Calculated properties

* squaric acid (C2HO2), N at the O position (N_O) (site 4 of 4), 1 of 16 replaced: MACE-MPA-0+D3(BJ) (machine-learned potential) (remark: doubtful: it relaxed to a cell whose proportions differ from the given one's by over 8%) ΔE_sub 2.85 eV
* orthorhombic Pt2 W1 (No. 71), Fe at the Pt position (Fe_Pt), 1 of 18 replaced: PBEsol unit-cell parameter a 2.751 Å, lattice parameter b 3.928 Å, lattice parameter c 8.245 Å, mean distance between the dopant and its 12 nearest neighbours 2.723 Å, volumetric strain based on volume per atom -0.810 %